Calculated properties

formula  case  theory  CBM depth below vacuum [eV]
GeSnI4  isolated sheet, biaxial in-plane strain ε = -1.5%  PBE  3.81
Ge2SeTe  isolated sheet  LDA  3.99